{"compound": "Mo13P3N12", "space_group": "P-62m", "method": "r²SCAN+rVV10", "density [g/cm³]": 7.91, "cohesive energy [eV/atom]": 5.66, "states at Fermi level [per eV per atom]": 0.284}
{"compound": "Tl2RaGeTe4", "space_group": "P21/c", "method": "r²SCAN", "density [g/cm³]": 6.46, "energy above competing phases [meV/atom]": 14, "cohesive energy [eV/atom]": 3.01}
{"compound": "Ti2Sr2AsF5", "space_group": "Fmm2", "method": "r²SCAN+U", "density [g/cm³]": 4.21, "energy above competing phases [meV/atom]": 40}
{"compound": "PtSiSb2", "space_group": "Pmn21", "method": "r²SCAN+rVV10", "density [g/cm³]": 8.54, "energy above competing phases [meV/atom]": 32, "cohesive energy [eV/atom]": 4.50, "states at Fermi level [per eV per atom]": 0.14}
{"compound": "Bi3GaAg3Sc", "space_group": "P3m1", "method": "r²SCAN+rVV10", "density [g/cm³]": 9.17, "energy above competing phases [meV/atom]": 64, "cohesive energy [eV/atom]": 3.22, "states at Fermi level [per eV per atom]": 0.31}
{"compound": "Zn3Sb2P4", "space_group": "Pna21", "method": "r²SCAN+rVV10", "density [g/cm³]": 4.51, "energy above competing phases [meV/atom]": 58, "cohesive energy [eV/atom]": 2.93}
{"compound": "InNiBaO4", "space_group": "P21/c", "method": "r²SCAN+U", "density [g/cm³]": 6.96, "energy above competing phases [meV/atom]": 89, "states at Fermi level [per eV per atom]": 0.12}
{"compound": "AuCuSe2", "space_group": "C2/m", "method": "r²SCAN+rVV10", "density [g/cm³]": 8.84, "energy above competing phases [meV/atom]": 39, "cohesive energy [eV/atom]": 3.44, "states at Fermi level [per eV per atom]": 0.26}
{"compound": "HfMn3SrN5", "space_group": "P4/nmm", "method": "r²SCAN", "density [g/cm³]": 6.78, "energy above competing phases [meV/atom]": 23, "cohesive energy [eV/atom]": 5.16, "states at Fermi level [per eV per atom]": 0.18}
{"compound": "NaCu2O4", "space_group": "I41/a", "method": "r²SCAN", "density [g/cm³]": 4.54, "energy above competing phases [meV/atom]": 131, "cohesive energy [eV/atom]": 3.65, "states at Fermi level [per eV per atom]": 0.51}
{"compound": "magnesium metasilicate", "space_group": "R-3", "system": "no spin", "experimental value": "MgSiO3 (enstatite, Pbca): density = 3190 kg/m³", "method": "r²SCAN", "density [g/cm³]": 2.38, "cohesive energy [eV/atom]": 5.91}
{"compound": "yttrium borate", "space_group": "Pnma", "method": "r²SCAN", "density [g/cm³]": 3.68, "energy above competing phases [meV/atom]": 441, "cohesive energy [eV/atom]": 6.70}